According to DFT (r2SCAN), the Mn-Pd compound Mn11Pd21 (space group P4/mmm) has an electronic DOS at the Fermi energy of 0.45 per eV per atom.